Computed values

Pt2SSe (P-4m2, no. 115), -3% strain applied along the [110] axis / DFT-HSE06 / calculated lowest direct band-gap energy E_dir: 1.449 eV / total energy per atom referenced to zero strain: 2.277 meV atom⁻¹ / uniaxial stress (tension positive): -1.167 GPa
BeZnSe2 (P-4m2, no. 115), -1% strain applied along the [001] axis / DFT-HSE06 / calculated lowest direct band-gap energy E_dir: 3.561 eV
CuC2NH2Br (P-1, no. 2), (010) biaxial strain, ε_∥ = +2.4%, ε_⊥ = 0 / DSH+SOC / calculated lowest direct band-gap energy E_dir: 3.965 eV
BaSrTe2 (R-3m, no. 166), uniaxial strain ∥ [11-20]: +3%, transverse dimensions constant / DFT-HSE06 / calculated lowest direct band-gap energy E_dir: 2.951 eV / total energy per atom referenced to zero strain: 5.888 meV atom⁻¹ / uniaxial stress (tension positive): 1.547 GPa
Al2PSb (P3m1) / DFT (LDA) / calculated lowest direct band-gap energy E_dir: 0.193 eV
Al3AsSb2 (I-4m2) / RS-DDH / calculated lowest direct band-gap energy E_dir: 1.456 eV
BaAg2SnS2Te2 (C2, no. 5) / DFT-PBEsol / calculated lowest direct band-gap energy E_dir: 0.414 eV
Mg2CdS2Se (Cmc21) / DFT-HSE06 / calculated lowest direct band-gap energy E_dir: 3.409 eV